{"compound": "CaLa4Te5", "space_group": "#139", "method": "r2SCAN+rVV10", "wavelength of the dip in R(λ) [nm]": 510, "reflectance at the dip minimum [%]": 12}
{"compound": "Cm5O4(SeO3)2Cl3", "space_group": "C2/m", "method": "r²SCAN", "mean net atomic charge of curium from Bader analysis [e]": 2.15, "⟨q_Bader⟩(Se) [e]": 2.12, "⟨q_Bader⟩(Cl) [e]": -0.76, "⟨q_Bader⟩(O) [e]": -1.27}
{"compound": "In2Ga4O9", "space_group": "#165", "method": "r²SCAN", "G-modulus [GPa]": 84.1, "E [GPa]": 223, "lateral contraction ratio ν": 0.32, "density [g cm⁻³]": 6.80, "K [GPa]": 209, "universal anisotropy index (5G_V/G_R + K_V/K_R − 6)": 0.42}
{"compound": "Sc6SnGe2S3", "space_group": "#12", "method": "r²SCAN", "volume-specific absorption cross-section σ_abs/V of a small sphere in H₂O (400–700 nm) [μm²/μm³]": 18, "volume-specific absorption cross-section σ_abs/V of a small sphere in H₂O (700–1350 nm) [μm²/μm³]": 6.9}
{"compound": "MnGa2O4", "space_group": "#82", "method": "r2SCAN+U", "magnetic moment [μ_B/atom]": 0.00}
{"compound": "LiFe2F6", "space_group": "P42/mnm", "method": "HSE06", "maximum absolute local magnetic moment on Fe (atomic-sphere integration) [μ_B]": 3.84, "maximum absolute local magnetic moment on F (atomic-sphere integration) [μ_B]": 0.11}
{"compound": "Ca2GaGeP", "space_group": "#11", "method": "r2SCAN+rVV10", "V/N [Å3/atom]": 24.6}
{"compound": "Fr2YbI4", "space_group": "I4/mmm", "method": "r2SCAN+rVV10 shifted to the HSE06 gap", "index of refraction at 589 nm for light polarized perpendicular to the c-axis": 1.82, "n (E ∥ c, λ = 589 nm)": 1.79}
{"compound": "Fe5Pd6Cu", "space_group": "#71", "method": "r²SCAN", "maximum ρλ over the transport axes [×10⁻¹⁶ Ω m²]": 15.5, "transport spin polarisation [%]": 77}
{"compound": "MnIrTe4", "space_group": "P2/m", "method": "r2SCAN+rVV10", "average volume of manganese atoms by Bader partitioning [Å3]": 12.8, "average volume of iridium atoms by Bader partitioning [Å3]": 20.1, "average volume of tellurium atoms by Bader partitioning [Å3]": 29.8}
{"compound": "AgZnRhF6", "space_group": "#163", "method": "HSE06", "calculated energy gap [eV]": 3.91}
{"compound": "3C-SiC", "space_group": "F-43m", "measured": "hole mass = 0.45 m_e (3C)", "method": "r²SCAN", "DOS effective mass m_d* of the conduction band [m_0]": 0.67, "effective density of states at the conduction band edge at 300 K [cm^-3]": 1.4e+19, "energy offset of the second conduction band from the first [eV]": 3.08, "hole effective mass [m_0]": 0.65, "valence-band density-of-states effective mass [m_0]": 3.3, "valence band effective density of states N_v at 300 K [cm^-3]": 1.5e+20}
{"compound": "Ca3NpN4", "space_group": "#139", "method": "HSE06", "calculated energy gap [eV]": 2.68}
{"compound": "MnNb3Se6", "space_group": "#182", "method": "r²SCAN", "saturation magnetic polarisation J_s [T]": 0.24, "spin polarization ratio at the Fermi level [%]": 44}
{"compound": "BiSc4TeSe2", "space_group": "#10", "method": "r²SCAN", "Re ε_r at 633 nm wavelength": 1.9, "dielectric loss factor ε″ at 633 nm wavelength": 8.7}
{"compound": "Pd4Cu3In", "space_group": "#123", "method": "r²SCAN", "absolute value of eQV_zz/h at the indium nucleus [MHz]": 35.4, "frequency of the uppermost In NQR line [MHz]": 5.90}
{"compound": "Sc2TiGaN", "space_group": "#123", "method": "r²SCAN", "electron occupation of the 4p subshell per gallium atom": 2.8, "mean energy of the filled gallium 4p states measured from the Fermi level [eV]": -2.18, "electron occupation of the 2p subshell per nitrogen atom": 4.2, "mean energy of the filled nitrogen 2p states measured from the Fermi level [eV]": -4.91}
{"compound": "inverse perovskite Ba3PbO", "space_group": "#221", "method": "r2SCAN+rVV10", "DOS(E_F) [per eV per atom]": 0.023}
{"compound": "Zr4IrPd3", "space_group": "#6", "method": "r²SCAN", "partial DOS of Zr 4d states at E_F per eV and Zr atom": 0.98, "partial DOS of Ir 5d states at E_F per eV and Ir atom": 0.17, "partial DOS of Pd 4d states at E_F per eV and Pd atom": 0.14}
{"compound": "NaMg2VF8", "space_group": "#65", "method": "HSE06", "calculated direct gap E_g^dir [eV]": 3.63}
{"compound": "PbAm2O2", "space_group": "#139", "method": "r²SCAN", "⟨q_Bader⟩(Pb) [e]": -0.88, "⟨q_Bader⟩(Am) [e]": 1.74, "⟨q_Bader⟩(O) [e]": -1.30}
{"compound": "C6H2N2S2", "space_group": "#2", "method": "r2SCAN+rVV10", "G-modulus [GPa]": 7.0, "E [GPa]": 18.0, "lateral contraction ratio ν": 0.30, "density [g cm⁻³]": 1.72, "K [GPa]": 13.6, "universal anisotropy index (5G_V/G_R + K_V/K_R − 6)": 3.9}
{"compound": "RaPbCl4", "space_group": "P4/mmm", "method": "r2SCAN shifted to the HSE06 gap with spin–orbit coupling", "photon energy at which the direct absorption coefficient reaches 1 μm⁻¹ [eV]": 4.25, "calculated energy difference ΔE (absorption onset minus band gap) [eV]": 0.48, "photon energy at which the direct absorption coefficient reaches 10 μm⁻¹ [eV]": 4.70, "linear absorption coefficient (direct transitions, 589 nm) [per μm]": 0.00, "ideal solar cell efficiency for a 0.5 μm thick absorber with direct absorption only [%]": 0.0}
{"compound": "BaAuGa2Ge", "space_group": "#107", "method": "r²SCAN", "electron occupation of the 4p subshell per gallium atom": 2.2, "mean energy of the filled gallium 4p states measured from the Fermi level [eV]": -3.46, "electron occupation of the 4s subshell per germanium atom": 1.5, "mean energy of the filled germanium 4s states measured from the Fermi level [eV]": -8.33, "electron occupation of the 4p subshell per germanium atom": 3.1, "mean energy of the filled germanium 4p states measured from the Fermi level [eV]": -2.86}